Calculated properties

| compound | space group | case | method | remark | result | expt. |
|---|---|---|---|---|---|---|
| Ba2NbO4 | I4/mmm | - | HSE | - | bulk elastic modulus 111 GPa | - |
| ScAlB4 | Pmmm | - | OFR2 | - | average volume per atom 9.2 Å^3/atom | - |
| YSH | P63/mmc | (11-20) plane strained biaxially by -2% | SCAN+rVV10 | - | computed bandgap 2.30 eV | - |
| RuWCN | Pmn21 | - | PET-OMAD-S (machine-learned potential) | without LO-TO splitting | highest optical phonon frequency at Γ 733 1/cm | - |
| HfSnSSe3 | Cm | - | optB86b-vdW | doubtful: it includes the strain energy of another functional's geometry | ΔE_f -0.94 eV per atom | - |
| IrRh7 | Fm-3m | - | rMS-RPBEl | - | density of states within about 0.2 eV of the Fermi energy 1.229 states/eV per atom | - |
| Ir2Cu2Pd | R-3m | - | HSE03 | - | average volume per atom 13.5 Å^3/atom | - |
| CuInSiS4 | I-4 | with the lattice vectors of CuInSiSe4 | HSE | - | computed smallest valence-to-conduction band gap at the same k-point 2.454 eV | - |
| Cd3Pt4Ga | I4/mmm | - | PET-OMAD-S (machine-learned potential) | without LO-TO splitting | highest optical phonon frequency at Γ 196 1/cm | - |
| FrNa2AsO4 | I-42m | - | GGA-PBEsol | - | average volume per atom 17.2 Å^3/atom | - |
| MgAl2SnO6 | R3 | - | MACE-MPA-0 (machine-learned potential) | - | bulk elastic modulus 178 GPa | - |
| Sn3Ge2CPb2 | R3m | - | r²SCAN | - | bulk elastic modulus 45 GPa | - |
| Pt3Au6ZnHg2 | Cmm2 | +1% biaxial strain in the (100) plane | GGA-PBEsol | without LO-TO splitting | highest optical phonon frequency at Γ 165 1/cm | - |
| Ba4SnSiSe8 | Pm | - | HSE | - | computed bandgap 2.55 eV | - |
| Al2B2N2SbAs | Cm | - | PET-OMat-S (machine-learned potential) | - | bulk elastic modulus 118 GPa | - |
| Nb2VRh | Ama2 | - | GGA-PBEsol | - | density of states within about 0.2 eV of the Fermi energy 0.839 states/eV per atom | - |
| Ti2NbSb | Ama2 | - | GGA-PBEsol | doubtful | λ_ep 1.319; electron mean free path at 300 K 0.950 nm | - |
| Al2Tl2SSe3 | P3m1 | -2% biaxial strain in the (0001) plane | PET-OMat-S (machine-learned potential) | - | lowest ω_opt(Γ) (< 0 if imaginary) 27.64 1/cm | - |
| ScLa2Zn3 | P4/mmm | - | PET-MAD-S 1.6 (machine-learned potential) | - | average volume per atom 23.3 Å^3/atom | - |
| TeSeO6 | R-3 | +2.4% uniaxial strain along [0001], other dimensions held | r²SCAN | without LO-TO splitting | highest optical phonon frequency at Γ 764 1/cm | - |
| Hf2Si3Ge5 | R3m | - | DFT-LDA | doubtful: it includes the strain energy of another functional's geometry | ΔE_f 0.29 eV per atom | - |
| TlHSnF6 | P1 | - | r²SCAN | doubtful | reciprocal of the direction-averaged inverse hole effective mass 3.036 m0 | - |
| CsGeF3 | R3c | - | GGA-PBEsol | - | total (electronic + ionic) dielectric constant 7.1 | - |
| NbP2 | C2/m | +1.2% uniaxial deformation along [010] | r²SCAN | - | cell parameter a 8.866 Å; unit-cell edge length b 3.335 Å; lattice parameter c 7.541 Å; crystallographic density D_x 5.286 g/cm^3; nearest-neighbor distance averaged over all atoms 2.465 Å; min. P–1NN distance 2.197 Å | unstrained NbP2 (C2/m): density = 5.392 g/cm³ (X-ray) |